Calculated properties

When monoclinic ordered SrMgAuSi1.5Ge0.5 (C2) is calculated with DFT (r2SCAN), the average distance between Si and its 5 nearest neighbours is 2.595 Å and the average distance between Ge and its 5 nearest neighbours is 2.673 Å.